Computed values

Li2MgPb in P63/mmc, neutral Li_{Pb} center, 24-atom supercell, elemental reference states | GGA-PBEsol | formation energy: 1.80 eV
WMo2SnTe8 in Pm, Sb_{Te} center (site 8 of 8), 1 out of 16 | r2SCAN+D3(BJ) | electronic density of states near the Fermi level (within about 0.4 eV): 0.441 states/eV per atom
BaSeS3 in P21/m, (100) surface, 16.3 Å thick | PBEsol+D3(BJ) | E_vac − E_CBM: 3.70 eV
ordered Bi2Te1.5Se1.5, sheet | GGA-PBE | valence band maximum below the vacuum level: 5.63 eV
MoSSe in P-3m1 | revPBE | calculated direct band gap: 1.610 eV
NbW2 in Fmmm, (010) surface, 6.8 Å thick | GGA-PBE | E_vac − E_F: 4.75 eV
TiSn3S3Se5 in P3m1, Sb_{Sn} center (site 1 of 3), 1 out of 9 | PET-OMat-S+D3(BJ) (machine-learned potential) | substitution energy: 0.87 eV
indium sesquioxide in C2/m, (100) surface, 12.9 Å thick | GGA-PBE | average nearest-neighbor distance: 2.090 angstrom | film thickness t from the outermost nuclear positions: 10.84 angstrom | smallest interatomic separation: 2.064 angstrom
Sm in P63/mmc, (0001) surface, 6.1 Å film | SevenNet-l3i5 (machine-learned potential) | surface energy: 0.37 J m-2
InGa2As3 in P3m1, Sn_{As} center (site 5 of 6), 1 out of 18 | GGA-PBE (remark: doubtful: the moment doesn't fit the electron count, so bands are partly filled on this k-mesh) | net spin magnetic moment per cell: 0.771 Bohr magnetons | largest local magnetic moment (spin contribution): 0.132 Bohr magnetons
ordered Ta0.75Nb0.25C in Pmmm, neutral V_{C} center (site 1 of 3), 32 atoms/cell | LAK | electronic density of states near the Fermi level (within about 0.4 eV): 0.310 states/eV per atom
ε-molybdic oxide | rev-vdW-DF2 (remark: doubtful) | effective mass of electrons: 0.99 m0
HfZr2CN2 in P3m1, neutral V_{Zr} center (next to 3 C and 3 N), 24 atoms/cell | r²SCAN | electronic density of states near the Fermi level (within about 0.4 eV): 0.167 states/eV per atom
titanium(II) sulfide in P-6m2, neutral Ti_{S} center, Ti-rich case, periodic cell with 36 atoms | GGA-PBEsol | formation energy: 2.94 eV
ZrPt3Si4 in Pm, at a (001) biaxial strain of -3%, indices referred to the ordered structure's axes | GGA-PBEsol | length of lattice vector a: 5.517 angstrom | unit-cell parameter b: 3.515 angstrom | c-axis lattice parameter: 6.426 angstrom
LiIn3 in Pm-3m | GGA-PBEsol (remark: doubtful) | electronic density of states near the Fermi level (within about 0.4 eV): 0.358 states/eV per atom